Computed values

TlCuZrTe2S in No. 63
functional: r2SCAN+rVV10
Re(ε) at 633 nm: 14
ε″(633 nm): 13

CsLiRe2O8 (cesium lithium rhenium oxide) in No. 164
functional: r²SCAN
EFG Vzz (Cs): -7.60 ×10²¹ V/m²
ηQ(Cs): 0.00
magnitude of CQ(Cs): 0.631 MHz
highest Cs NQR frequency: 0.135 MHz
EFG Vzz (Li): 0.011 ×10²¹ V/m²
ηQ(Li): 0.00

intermetallic Mg3Ag2Al7 in No. 166
functional: r²SCAN
formation enthalpy: 0.0 eV per atom

Rb4SiO4 in C2/c
functional: r²SCAN
occupation n_4p per Rb atom: 5.9
VBM-referenced center of mass of the occupied Rb 4p partial DOS: -10.29 eV
occupation n_3p per Si atom: 0.9
VBM-referenced center of mass of the occupied Si 3p partial DOS: -2.97 eV
occupation n_2p per O atom: 5.3
VBM-referenced center of mass of the occupied O 2p partial DOS: -1.48 eV